DFT results

ScCu7O12 in Im-3 | DFT-PBEsol | ΔHf -0.87 eV per atom
FePdNi in Imm2 | PET-OMat-S (machine-learned potential) | average volume per atom 12.2 Å³ per atom
A15 Nb3Au, +1.5% (111) biaxial strain | DFT-PBEsol | average DOS within approximately ±0.2 eV of the Fermi level 1.419 states/eV per atom | strain energy 4.210 meV per atom | mean biaxial stress (tension positive) 3.050 GPa
Hf2Zr2N3 in R3m | DFT-PBEsol | average DOS within approximately ±0.2 eV of the Fermi level 0.637 states/eV per atom
Mn2Rh3P in P-3m1 | TM | magnetic moment per atom 1.63 μB per atom
CuNbO3 in P2_1/c | GW (G0W0@r2SCAN) | theoretical energy gap 1.21 eV; vs lab value: CuNbO3 (phase not stated): band gap 2.0 eV (approximate)
HfZrGa2 in I41md | PET-MAD-S 1.6 (machine-learned potential) | average volume per atom 18.8 Å³ per atom
La2Cu2AlGa5 in Amm2, -2.4% uniaxial strain along [001] | PET-OMat-S (machine-learned potential) | strain energy 2.576 meV per atom | uniaxial stress (tension positive) -1.744 GPa